* HfVPt₂Se₈ (P2/m), magnetic moments reversed on every other (001) plane: r2SCAN+D3(BJ) theoretical energy gap 0.0 eV
* ordered Ge₀.₅Si₃.₅C (Imm2): HSE06 hybrid DFT theoretical energy gap 0.0 eV
* hexagonal Ti₅Si₃: HSE06 hybrid DFT theoretical energy gap 0.0 eV; vs lab value: band gap 0 eV (metallic, no gap)
* AgZrNO (P4/mmm), at 5 GPa: HSE06 hybrid DFT theoretical energy gap 0.0 eV
* Pt₂Ge₂TeSe (P2₁): HSE06 hybrid DFT theoretical energy gap 0.5 eV
* C₆Cl₆ (P2₁/c), +0.5% (100) biaxial strain: r2SCAN+D3(BJ)-ATM theoretical energy gap 3.6 eV
* ZrPt₂Se₆ (C2/m), -2.4% (001) biaxial strain: HSE06+D3 theoretical energy gap 1.1 eV
* PtSSe (P3m1), [112̄0] axis strained uniaxially by -1%: optB88-vdW (remark: doubtful: the gap is so narrow that the bands may be crossed or inverted) theoretical energy gap 0.1 eV